Simulation summary

A statistically disordered mixed crystal of W<sub>0.5</sub>Mo<sub>0.5</sub> [Im-3m, no. 229] was studied in r2SCAN meta-GGA, where its energy of formation equals 0.00 eV per atom.